At the HSE06 (relaxed in HSE06) level, self-trapped holes (a peroxide at charge +2) in amorphous In-Ga oxide (In:Ga = 1:5) (Fermi level at E_C, referenced to the pristine film) (remark: a learned potential made the glass; not checked against measurements, and a related check on crystals missed) shows a site-to-site standard deviation of the formation energy with E_F at the valence band maximum, q = +2 of 0.32 eV and a site-to-site standard deviation of the formation energy with E_F at the valence band maximum, q = +1 of 0.12 eV.